Relaxed structures from a DFT study of Be on Ga's site at the perfect basal screw dislocation in GaN (P63mc)

They can include metastable forms and reference structures, such as a clean host or a free molecule. Learned potentials proposed many of the starting structures, and made any amorphous part.

The defect in the perfect supercell (BeGa287N288, net moment 1 μB), relaxed in r2SCAN:
576
Lattice="16.5425 -15.5511 0 16.5425 15.5511 0 0 0 12.7345" pbc="T T T"
N 18.395 -13.734 0.028
Ga 14.704 -12.962 0.009
N 14.704 -11.011 0.006
N 20.214 -11.029 0.006
Ga 12.868 -10.371 0.004
Ga 18.382 -10.38 0.006
N 12.867 -8.419 0.004
N 18.381 -8.425 0.004
N 23.896 -8.419 0.004
Ga 9.189 -7.778 0.004
Ga 14.707 -7.787 0.004
Ga 20.218 -7.784 0.005
N 9.188 -5.825 0.004
N 14.705 -5.831 0.004
N 20.219 -5.83 0.004
N 25.734 -5.826 0.003
Ga 7.35 -5.184 0.003
Ga 12.867 -5.19 0.004
Ga 18.381 -5.191 0.004
Ga 23.895 -5.19 0.003
N 7.348 -3.231 0.003
N 12.866 -3.236 0.004
N 18.381 -3.237 0.004
N 23.896 -3.236 0.003
N 29.412 -3.234 0.002
Ga 9.186 -2.595 0.004
Ga 14.704 -2.597 0.004
Ga 20.219 -2.598 0.004
Ga 25.734 -2.596 0.003
Ga 3.643 -2.539 0.005
N 3.55 -0.587 0.02
N 9.183 -0.641 0.004
N 14.703 -0.644 0.004
N 20.219 -0.644 0.003
N 25.735 -0.643 0.004
N 31.247 -0.643 0.006
Ga 7.342 -0.002 0.003
Ga 12.865 -0.005 0.004
Ga 18.381 -0.005 0.003
Ga 23.896 -0.005 0.003
Ga 29.41 -0.003 0.008
N 12.866 1.949 0.004
N 18.381 1.948 0.003
N 23.896 1.949 0.003
N 29.409 1.949 0.004
N 7.352 1.95 0.005
Ga 3.656 2.558 0.005
Ga 9.189 2.588 0.004
Ga 14.705 2.587 0.003
Ga 20.22 2.587 0.003
Ga 25.734 2.589 0.004
N 9.191 4.541 0.004
N 14.705 4.541 0.003
N 20.22 4.541 0.003
N 25.733 4.542 0.004
Ga 7.352 5.178 0.004
Ga 12.867 5.18 0.003
Ga 18.381 5.179 0.003
Ga 23.895 5.182 0.003
N 12.868 7.134 0.003
N 18.381 7.133 0.002
N 23.893 7.136 0.003
Ga 9.191 7.771 0.003
Ga 14.706 7.773 0.004
Ga 20.219 7.772 0.002
N 14.707 9.727 0.005
N 20.217 9.724 0.002
Ga 12.868 10.364 0.003
Ga 18.381 10.359 0.002
Ga 14.707 12.956 0.002
Be 2.004 0.119 0.291
N 0.997 -0.587 1.495
N 15.626 -13.598 1.595
Ga 17.474 -12.992 1.579
N 11.948 -11.01 1.596
N 17.466 -11.028 1.593
Ga 15.63 -10.38 1.597
Ga 21.135 -10.38 1.594
N 10.109 -8.417 1.595
N 15.626 -8.425 1.597
N 21.137 -8.424 1.595
Ga 11.948 -7.78 1.596
Ga 17.463 -7.784 1.596
Ga 22.975 -7.783 1.595
N 6.428 -5.821 1.594
N 11.946 -5.826 1.596
N 17.462 -5.83 1.596
N 22.976 -5.828 1.595
Ga 10.108 -5.187 1.595
Ga 15.624 -5.191 1.595
Ga 21.138 -5.19 1.596
Ga 26.653 -5.188 1.595
N 4.582 -3.219 1.583
N 10.107 -3.234 1.595
N 15.623 -3.237 1.595
N 21.138 -3.236 1.595
N 26.654 -3.234 1.595
Ga 6.424 -2.593 1.591
Ga 11.946 -2.597 1.595
Ga 17.462 -2.598 1.595
Ga 22.977 -2.597 1.595
Ga 28.493 -2.595 1.594
N 6.417 -0.64 1.591
N 11.944 -0.643 1.595
N 17.462 -0.644 1.595
N 22.977 -0.643 1.595
N 28.492 -0.643 1.596
Ga 4.575 -0.002 1.588
Ga 10.105 -0.004 1.595
Ga 15.623 -0.005 1.595
Ga 21.138 -0.005 1.595
Ga 26.654 -0.004 1.596
Ga 32.224 0.002 1.568
N 10.109 1.95 1.596
N 15.624 1.948 1.595
N 21.139 1.949 1.595
N 26.653 1.95 1.595
N 4.597 1.95 1.6
Ga 6.431 2.588 1.595
Ga 11.947 2.588 1.595
Ga 17.462 2.587 1.595
Ga 22.977 2.588 1.595
Ga 28.491 2.588 1.597
N 6.434 4.541 1.596
N 11.948 4.542 1.595
N 17.462 4.541 1.595
N 22.976 4.542 1.595
Ga 10.11 5.18 1.595
Ga 15.624 5.179 1.595
Ga 21.138 5.181 1.595
Ga 26.652 5.18 1.595
N 10.111 7.133 1.595
N 15.625 7.132 1.594
N 21.137 7.134 1.595
Ga 11.948 7.772 1.595
Ga 17.462 7.772 1.594
Ga 22.974 7.776 1.595
N 11.949 9.726 1.594
N 17.463 9.724 1.592
Ga 15.633 10.377 1.592
Ga 21.133 10.377 1.589
N 15.643 12.335 1.588
Ga 17.481 13.011 1.565
N 18.384 -13.601 3.192
Ga 14.71 -12.965 3.185
N 14.706 -11.011 3.188
N 20.22 -11.011 3.19
Ga 12.869 -10.372 3.187
Ga 18.381 -10.38 3.185
N 12.867 -8.419 3.187
N 18.38 -8.425 3.187
N 23.896 -8.418 3.187
Ga 9.19 -7.778 3.187
Ga 14.706 -7.783 3.187
Ga 20.218 -7.785 3.187
N 9.188 -5.825 3.187
N 14.704 -5.829 3.187
N 20.219 -5.83 3.187
N 25.734 -5.826 3.186
Ga 7.35 -5.185 3.185
Ga 12.866 -5.189 3.187
Ga 18.381 -5.191 3.188
Ga 23.895 -5.189 3.187
N 7.347 -3.232 3.184
N 12.865 -3.235 3.187
N 18.381 -3.237 3.187
N 23.896 -3.235 3.187
N 29.418 -3.231 3.183
Ga 3.676 -2.59 3.186
Ga 9.186 -2.595 3.186
Ga 14.704 -2.598 3.187
Ga 20.219 -2.597 3.187
Ga 25.735 -2.596 3.186
N 3.68 -0.64 3.193
N 9.184 -0.642 3.186
N 14.703 -0.644 3.187
N 20.219 -0.644 3.187
N 25.735 -0.643 3.187
N 31.274 -0.636 3.165
Ga 1.843 -0.001 3.165
Ga 7.344 -0.003 3.184
Ga 12.865 -0.005 3.187
Ga 18.381 -0.005 3.187
Ga 23.897 -0.004 3.187
Ga 29.428 -0.003 3.178
N 7.352 1.95 3.188
N 12.866 1.949 3.187
N 18.381 1.948 3.187
N 23.896 1.949 3.187
N 29.413 1.949 3.186
Ga 3.678 2.587 3.19
Ga 9.19 2.588 3.187
Ga 14.705 2.587 3.187
Ga 20.219 2.588 3.187
Ga 25.734 2.588 3.187
N 9.191 4.541 3.187
N 14.705 4.541 3.186
N 20.219 4.541 3.186
N 25.733 4.542 3.187
Ga 7.352 5.179 3.187
Ga 12.868 5.181 3.187
Ga 18.382 5.18 3.186
Ga 23.895 5.181 3.186
N 12.869 7.135 3.186
N 18.382 7.134 3.185
N 23.894 7.135 3.186
Ga 9.191 7.771 3.187
Ga 14.707 7.776 3.184
Ga 20.218 7.777 3.185
N 14.709 9.73 3.181
N 20.217 9.732 3.183
Ga 12.871 10.366 3.184
Ga 18.379 10.376 3.178
N 18.378 12.332 3.169
Ga 14.716 12.963 3.177
N 15.626 -13.601 4.78
Ga 17.463 -12.963 4.779
N 11.949 -11.01 4.779
N 17.462 -11.01 4.782
Ga 15.625 -10.373 4.78
Ga 21.138 -10.372 4.78
N 10.109 -8.418 4.779
N 15.624 -8.419 4.78
N 21.138 -8.419 4.78
Ga 11.948 -7.78 4.779
Ga 17.462 -7.783 4.779
Ga 22.976 -7.78 4.779
N 6.433 -5.825 4.778
N 11.946 -5.826 4.779
N 17.462 -5.829 4.779
N 22.977 -5.827 4.779
Ga 10.108 -5.187 4.779
Ga 15.623 -5.19 4.779
Ga 21.138 -5.19 4.779
Ga 26.654 -5.187 4.777
N 4.594 -3.233 4.777
N 10.107 -3.234 4.778
N 15.623 -3.236 4.779
N 21.138 -3.236 4.779
N 26.657 -3.233 4.777
Ga 6.432 -2.594 4.778
Ga 11.945 -2.596 4.779
Ga 17.461 -2.598 4.779
Ga 22.977 -2.597 4.778
Ga 28.496 -2.595 4.774
N 0.923 -0.641 4.764
N 6.434 -0.641 4.78
N 11.945 -0.643 4.779
N 17.461 -0.644 4.779
N 22.977 -0.643 4.779
N 28.501 -0.641 4.772
Ga 4.597 -0.001 4.78
Ga 10.106 -0.004 4.778
Ga 15.622 -0.005 4.779
Ga 21.139 -0.005 4.779
Ga 26.659 -0.004 4.776
Ga 32.171 -0.002 4.769
N 10.109 1.949 4.779
N 15.624 1.948 4.779
N 21.139 1.949 4.779
N 26.655 1.949 4.778
N 4.597 1.951 4.783
Ga 6.435 2.589 4.78
Ga 11.947 2.587 4.779
Ga 17.462 2.587 4.778
Ga 22.977 2.588 4.779
Ga 28.494 2.587 4.778
N 6.434 4.542 4.78
N 11.948 4.541 4.778
N 17.462 4.541 4.778
N 22.976 4.542 4.779
Ga 10.11 5.18 4.779
Ga 15.624 5.181 4.777
Ga 21.138 5.181 4.778
Ga 26.653 5.18 4.779
N 10.111 7.133 4.778
N 15.625 7.135 4.776
N 21.137 7.136 4.777
Ga 11.949 7.772 4.777
Ga 17.463 7.775 4.775
Ga 22.976 7.773 4.778
N 11.95 9.726 4.776
N 17.464 9.73 4.772
Ga 15.625 10.367 4.775
Ga 21.137 10.365 4.776
N 15.626 12.32 4.774
Ga 17.464 12.957 4.767
N 18.381 -13.601 6.373
Ga 14.707 -12.963 6.371
N 14.706 -11.011 6.373
N 20.22 -11.01 6.373
Ga 12.868 -10.372 6.371
Ga 18.382 -10.373 6.374
N 12.866 -8.418 6.371
N 18.381 -8.42 6.373
N 23.896 -8.418 6.371
Ga 9.191 -7.779 6.371
Ga 14.705 -7.781 6.372
Ga 20.219 -7.781 6.372
N 9.19 -5.825 6.371
N 14.704 -5.827 6.372
N 20.219 -5.828 6.371
N 25.735 -5.826 6.369
Ga 7.352 -5.187 6.37
Ga 12.865 -5.188 6.372
Ga 18.38 -5.191 6.372
Ga 23.896 -5.188 6.37
N 7.351 -3.233 6.371
N 12.864 -3.235 6.371
N 18.381 -3.237 6.371
N 23.897 -3.234 6.37
N 29.412 -3.233 6.368
Ga 3.677 -2.595 6.369
Ga 9.189 -2.595 6.371
Ga 14.703 -2.598 6.371
Ga 20.219 -2.598 6.371
Ga 25.736 -2.596 6.369
N 3.678 -0.641 6.373
N 9.19 -0.642 6.372
N 14.702 -0.644 6.371
N 20.219 -0.644 6.371
N 25.738 -0.642 6.368
N 31.253 -0.642 6.365
Ga 1.845 0 6.357
Ga 7.353 -0.003 6.372
Ga 12.863 -0.005 6.372
Ga 18.381 -0.005 6.371
Ga 23.898 -0.004 6.37
Ga 29.413 -0.003 6.367
N 7.353 1.95 6.372
N 12.866 1.949 6.371
N 18.381 1.949 6.37
N 23.897 1.949 6.37
N 29.412 1.949 6.371
Ga 3.678 2.589 6.373
Ga 9.191 2.588 6.372
Ga 14.704 2.587 6.37
Ga 20.22 2.588 6.37
Ga 25.735 2.588 6.37
N 9.191 4.541 6.371
N 14.705 4.541 6.369
N 20.22 4.542 6.37
N 25.734 4.541 6.371
Ga 7.353 5.18 6.372
Ga 12.867 5.18 6.37
Ga 18.381 5.18 6.369
Ga 23.896 5.18 6.37
N 12.867 7.133 6.369
N 18.381 7.134 6.367
N 23.895 7.134 6.37
Ga 9.191 7.771 6.37
Ga 14.706 7.772 6.368
Ga 20.219 7.773 6.369
N 14.706 9.726 6.367
N 20.219 9.726 6.369
Ga 12.868 10.364 6.368
Ga 18.382 10.364 6.365
N 18.381 12.319 6.363
Ga 14.707 12.955 6.365
N 15.626 -13.603 7.965
Ga 17.463 -12.963 7.968
N 11.949 -11.01 7.964
N 17.463 -11.012 7.966
Ga 15.625 -10.373 7.964
Ga 21.138 -10.371 7.965
N 10.109 -8.418 7.963
N 15.624 -8.42 7.964
N 21.138 -8.419 7.964
Ga 11.948 -7.78 7.964
Ga 17.463 -7.785 7.966
Ga 22.976 -7.78 7.963
N 6.433 -5.825 7.963
N 11.946 -5.826 7.963
N 17.462 -5.83 7.964
N 22.977 -5.827 7.962
Ga 10.108 -5.187 7.964
Ga 15.624 -5.191 7.964
Ga 21.138 -5.19 7.964
Ga 26.653 -5.188 7.962
N 4.594 -3.233 7.962
N 10.106 -3.233 7.965
N 15.623 -3.237 7.963
N 21.139 -3.236 7.963
N 26.654 -3.234 7.961
Ga 6.432 -2.595 7.963
Ga 11.945 -2.596 7.964
Ga 17.461 -2.598 7.963
Ga 22.977 -2.597 7.962
Ga 28.492 -2.597 7.96
N 0.92 -0.644 7.953
N 6.434 -0.642 7.964
N 11.943 -0.643 7.964
N 17.461 -0.644 7.963
N 22.978 -0.643 7.962
N 28.495 -0.643 7.96
Ga 4.6 -0.002 7.965
Ga 10.103 -0.004 7.967
Ga 15.623 -0.005 7.963
Ga 21.139 -0.005 7.962
Ga 26.654 -0.003 7.962
Ga 32.168 -0.003 7.958
N 4.597 1.95 7.964
N 10.108 1.949 7.964
N 15.624 1.949 7.962
N 21.139 1.949 7.962
N 26.655 1.949 7.963
Ga 6.435 2.588 7.964
Ga 11.947 2.587 7.963
Ga 17.462 2.587 7.962
Ga 22.977 2.588 7.962
Ga 28.493 2.589 7.963
N 6.434 4.541 7.963
N 11.948 4.541 7.962
N 17.462 4.541 7.961
N 22.977 4.542 7.962
Ga 10.109 5.179 7.963
Ga 15.624 5.179 7.961
Ga 21.138 5.18 7.962
Ga 26.653 5.18 7.963
N 10.11 7.133 7.962
N 15.624 7.133 7.96
N 21.138 7.134 7.962
Ga 11.948 7.771 7.961
Ga 17.462 7.77 7.959
Ga 22.976 7.773 7.962
N 11.949 9.725 7.96
N 17.462 9.724 7.957
Ga 15.624 10.362 7.959
Ga 21.138 10.364 7.962
N 15.625 12.317 7.959
Ga 17.463 12.951 7.957
N 31.248 -0.645 9.55
Ga 1.865 0.01 9.534
Ga 18.382 10.356 9.549
N 18.382 12.31 9.545
N 18.387 -13.603 9.557
Ga 14.711 -12.963 9.557
N 14.707 -11.012 9.557
N 20.221 -11.011 9.555
Ga 12.869 -10.372 9.556
Ga 18.379 -10.388 9.566
N 12.867 -8.419 9.556
N 18.38 -8.43 9.559
N 23.895 -8.419 9.555
Ga 9.19 -7.778 9.555
Ga 14.707 -7.785 9.557
Ga 20.217 -7.787 9.557
N 9.187 -5.825 9.555
N 14.705 -5.83 9.556
N 20.218 -5.831 9.555
N 25.734 -5.826 9.554
Ga 7.349 -5.184 9.556
Ga 12.867 -5.189 9.555
Ga 18.381 -5.191 9.555
Ga 23.895 -5.189 9.555
N 7.345 -3.23 9.559
N 12.866 -3.236 9.555
N 18.381 -3.237 9.555
N 23.896 -3.235 9.554
N 29.41 -3.234 9.552
Ga 3.676 -2.595 9.555
Ga 9.185 -2.594 9.557
Ga 14.704 -2.597 9.555
Ga 20.219 -2.597 9.554
Ga 25.734 -2.596 9.553
N 3.68 -0.643 9.555
N 9.179 -0.641 9.559
N 14.703 -0.644 9.555
N 20.22 -0.644 9.554
N 25.736 -0.643 9.553
Ga 7.336 -0.004 9.566
Ga 12.864 -0.005 9.555
Ga 18.381 -0.005 9.554
Ga 23.896 -0.005 9.554
Ga 29.404 -0.001 9.555
N 7.35 1.949 9.557
N 12.866 1.949 9.555
N 18.381 1.948 9.554
N 23.896 1.949 9.554
N 29.413 1.95 9.556
Ga 3.682 2.59 9.557
Ga 9.188 2.587 9.556
Ga 14.704 2.587 9.554
Ga 20.22 2.587 9.554
Ga 25.734 2.588 9.554
N 9.19 4.541 9.555
N 14.705 4.541 9.553
N 20.22 4.541 9.553
N 25.733 4.542 9.555
Ga 7.352 5.179 9.556
Ga 12.866 5.179 9.554
Ga 18.382 5.18 9.553
Ga 23.895 5.181 9.555
N 12.867 7.132 9.553
N 18.382 7.133 9.552
N 23.894 7.135 9.555
Ga 9.191 7.771 9.554
Ga 14.705 7.769 9.552
Ga 20.221 7.773 9.555
N 14.704 9.723 9.55
N 20.221 9.728 9.556
Ga 12.866 10.362 9.553
Ga 14.706 12.95 9.552
N 0.844 -0.696 11.012
N 11.948 -11.01 11.147
N 10.109 -8.417 11.146
N 15.628 -8.43 11.147
N 21.137 -8.425 11.149
Ga 11.948 -7.78 11.147
Ga 17.463 -7.784 11.148
Ga 22.975 -7.783 11.147
N 6.427 -5.82 11.147
N 11.946 -5.827 11.147
N 17.462 -5.83 11.147
N 22.976 -5.828 11.146
Ga 10.108 -5.187 11.147
Ga 15.624 -5.191 11.147
Ga 21.137 -5.191 11.146
Ga 26.653 -5.188 11.146
N 10.107 -3.234 11.147
N 15.623 -3.237 11.147
N 21.138 -3.237 11.146
N 26.654 -3.234 11.146
Ga 11.945 -2.597 11.147
Ga 17.462 -2.598 11.146
Ga 22.977 -2.597 11.146
Ga 28.492 -2.596 11.146
N 11.944 -0.643 11.147
N 17.462 -0.644 11.146
N 22.977 -0.643 11.146
N 28.493 -0.642 11.147
Ga 10.105 -0.004 11.148
Ga 15.623 -0.005 11.146
Ga 21.139 -0.005 11.146
Ga 26.653 -0.004 11.147
N 10.109 1.949 11.147
N 15.624 1.948 11.146
N 21.139 1.949 11.146
N 26.653 1.949 11.146
N 4.593 1.953 11.148
Ga 6.429 2.586 11.149
Ga 11.947 2.587 11.146
Ga 17.462 2.587 11.146
Ga 22.977 2.588 11.146
Ga 28.491 2.589 11.148
N 6.433 4.54 11.148
N 11.948 4.541 11.146
N 17.462 4.541 11.145
N 22.977 4.541 11.146
Ga 10.11 5.179 11.146
Ga 15.624 5.179 11.146
Ga 21.138 5.18 11.146
Ga 26.652 5.181 11.146
N 10.11 7.133 11.146
N 15.623 7.133 11.145
N 21.138 7.133 11.146
Ga 11.948 7.771 11.146
Ga 17.462 7.769 11.144
Ga 22.974 7.776 11.146
N 11.949 9.725 11.145
N 17.461 9.723 11.142
Ga 15.622 10.356 11.144
N 15.619 12.309 11.143
Ga 17.465 12.923 11.147
N 15.624 -13.603 11.152
Ga 17.486 -13.024 11.187
N 17.469 -11.05 11.159
Ga 15.635 -10.387 11.15
Ga 21.136 -10.38 11.152
N 4.58 -3.216 11.158
Ga 6.421 -2.588 11.151
N 6.401 -0.635 11.157
Ga 4.543 0.002 11.182
Ga 32.139 0.011 11.16
Ga 21.132 10.378 11.152
N 18.376 12.306 12.727
